When monoclinic Zn₂P₂S₇ (C2) is calculated with DFT (r2SCAN), the average longitudinal optical (LO) phonon energy is 34 meV.